Computed values

According to rev-vdW-DF2, the reaction 5 Al(CH3CH(CH2)CH3)3(g) + TaF5(g) → Ta(s) + 5 Al(CH3CH(CH2)CH3)2F(g) + 5/2 CH3CH(CH3)CH3(g) + 5/2 CH3C(CH2)CH3(g) (remark: this method missed its lab check, putting depositions too far uphill) has an E$_{elec}$(products) − E$_{elec}$(reactants) of -1.75 eV, a reaction Gibbs energy at 200 °C with all gaseous species at partial pressures of 1 bar of -5.14 eV, a reaction Gibbs energy at 300 °C with all gaseous species at partial pressures of 1 bar of -5.82 eV and a reaction Gibbs energy at 400 °C with all gaseous species at partial pressures of 1 bar of -6.49 eV.
According to r2SCAN+rVV10, CHF3 adsorbed on Ge(100)-(2×1), with one Cl on each dimer atom (coverage 0.78 per nm², intact) has a deformation energy of the substrate of 0.00 eV, a ΔE$_{def}$ of the adsorbate of 0.00 eV, an interaction term of the adsorption energy, with adsorbate and surface in their deformed geometries of -0.20 eV, a nonlocal dispersion component of E$_{ads}$ of -0.12 eV, a change in zero-point energy upon adsorption of 0.01 eV and a highest normal-mode wavenumber of the adsorbate in the harmonic approximation of 3110 cm⁻¹.
According to HSE06, a Si dangling bond (backed by three N) near the interface of SiO2 on Si3N4 (model 2) (5.4 Å into the amorphous Si3N4 from interface 1) (remark: one site in one model; shallow levels aren't counted; the defect moves or rebonds away from this site) has a preferred charge state for a Fermi level at the valence band top of amorphous Si$_3$N$_4$ of 1 e and an equilibrium charge state at E$_F$ = E$_C$ in a-Si$_3$N$_4$ of -1 e.
At the r2SCAN+rVV10 level, a vacuum-separated ZrO$_2$ (110) slab containing 12 cation layers and constructed from the monoclinic structure (space group P21/c) (clean slab) (remark: not checked against measurements) shows an avg. cation Bader charge, cation layer no. 1 from surface, avg. of both faces of 2.59 e, an avg. cation Bader charge, cation layer no. 2 from surface, avg. of both faces of 2.65 e, an avg. cation Bader charge, cation layer no. 3 from surface, avg. of both faces of 2.67 e, an avg. cation Bader charge, cation layer no. 4 from surface, avg. of both faces of 2.67 e, an avg. cation Bader charge, cation layer no. 5 from surface, avg. of both faces of 2.67 e and an avg. cation Bader charge, cation layer no. 6 from surface, avg. of both faces of 2.67 e.
At the dielectric-dependent range-separated hybrid r2SCAN level, Bi adsorbed on free-standing single-layer 2H-WSe$_2$ (remark: such values missed their lab check) shows a (+/0) CTL above the VBM of 0.42 eV, a (+/0) CTL below the CBM of 2.16 eV, an ε(+1/0) − E$_{vac}$ of -5.35 eV, a (0/-) CTL above the VBM of 2.63 eV, a (0/-) CTL below the CBM of -0.05 eV and an ε(0/-1) − E$_{vac}$ of -3.14 eV.
At the r2SCAN+rVV10 level, H2 adsorbed on a full inhibitor layer of methanesulfonic acid (bound by MeSO3H + NH2* → CH3SO3* + NH3; 3.4 per nm²) on amorphous Si$_3$N$_4$ film surface with NH$_2$ and NH site densities of 4.3 and 4.3 nm⁻², respectively (surface cell area 1.16 nm²) (remark: one patch of a glass that a learned potential made; the slab has a lower form) shows a shift in the slab cell's dipole moment caused by adsorption (positive end towards vacuum counted as positive) of 0.00 e Å, a zero-point vibrational energy correction to E$_{ads}$ of 0.05 eV and a harmonic ΔS of adsorption at 250 °C and 1 bar of -69 J/(mol K).
According to r2SCAN+rVV10, a cluster of 5 Mo atoms on a MoS$_2$ monolayer (energetically best mounded or standing shape) has a shortest intracluster Mo–Mo distance of 2.24 angstrom, a distance to the nearest surface S atom of 2.28 angstrom, a cluster charge by Bader (QTAIM) partitioning of 1.72 e, a μ$_{spin}$(cluster), Hirshfeld of 1.4 μB and a cluster/support interaction energy with the isolated cluster kept at its adsorbed geometry (positive for attraction) of 5.84 eV.
According to CCSD(T)//ωB97X-D3(BJ), the vapor-phase elimination of atomic N from HC$_3$N to give CHCC (parent molecule: cyanoacetylene) (remark: not checked against measurements) has a BDE(0 K) of 8.32 eV.